DFT results

Within DFT (r2SCAN), the (0001) surface of CaSc3Rh4 in R-3m (ending in Rh over Sc and Rh and, on the other side, ending in Ca over Rh) is found to have a mean specific surface energy of 1.34 J m⁻² and a mean direction-averaged surface stress (tensile positive) of 2.4 N/m.